{"compound": "Ba1 Bi1 Br1 Ca1", "space_group": "R-3m, rhombohedral", "method": "PBEsol", "direction-averaged optical dielectric constant": 6.340, "polarization-averaged long-wavelength refractive index": 2.518, "optical anisotropy Δn (ne − no)": -0.168}
{"compound": "Au1 Cs1 Te2 Zn1", "space_group": "Cmme, orthorhombic", "method": "PBEsol", "direction-averaged optical dielectric constant": 6.992, "polarization-averaged long-wavelength refractive index": 2.644}
{"compound": "Ag1 Cs3 F4", "space_group": "Immm, orthorhombic", "method": "r2SCAN", "direction-averaged optical dielectric constant": 2.470, "polarization-averaged long-wavelength refractive index": 1.572}
{"compound": "SnZn4Se5", "space_group": "Imm2", "method": "PBEsol", "remark": "doubtful", "direction-averaged optical dielectric constant": 8.669, "polarization-averaged long-wavelength refractive index": 2.944}
{"compound": "As1 Hg1 I3 Zn2", "space_group": "Pm, monoclinic", "method": "r2SCAN", "remark": "doubtful", "direction-averaged optical dielectric constant": 5.879, "polarization-averaged long-wavelength refractive index": 2.425}
{"compound": "As1 Au2 O8 P1", "space_group": "C2, monoclinic", "method": "r2SCAN", "direction-averaged optical dielectric constant": 3.934, "polarization-averaged long-wavelength refractive index": 1.984}
{"compound": "B1 Cu2 In1 Se4", "space_group": "I-4, tetragonal", "method": "PBEsol", "remark": "doubtful", "direction-averaged optical dielectric constant": 11.42, "polarization-averaged long-wavelength refractive index": 3.380}
{"compound": "Ba4 O1 P2", "space_group": "Cmce, orthorhombic", "system": "(001)-plane biaxial strain: +1%", "method": "AK13", "direction-averaged optical dielectric constant": 5.934, "polarization-averaged long-wavelength refractive index": 2.436}
{"compound": "Mg3 O12 Si4 Zn1", "space_group": "C2, monoclinic", "method": "r2SCAN", "direction-averaged optical dielectric constant": 2.362, "polarization-averaged long-wavelength refractive index": 1.537}
{"compound": "Al1 Ga2 N5 Sc2", "space_group": "R3m, rhombohedral", "system": "at a pressure of 12 GPa", "method": "r²SCAN+D3(BJ)-ATM", "direction-averaged optical dielectric constant": 7.732, "polarization-averaged long-wavelength refractive index": 2.781}
{"compound": "Ag2 Al2 Se3 Te1", "space_group": "C2, monoclinic", "method": "r2SCAN", "direction-averaged optical dielectric constant": 6.493, "polarization-averaged long-wavelength refractive index": 2.548}
{"compound": "Mg2 S1 Te4 Zn3", "space_group": "R3m, rhombohedral", "method": "PBEsol", "remark": "doubtful", "direction-averaged optical dielectric constant": 7.328, "polarization-averaged long-wavelength refractive index": 2.707}